Computed values

With MN12-SX, we obtain for triclinic C8H14O4 (space group P1, no. 1) a calculated bandgap of 6.67 eV.